Computed values

1. RbLi2F3 in Immm, No. 71: r2SCAN+SOC volume 12 Å³ per atom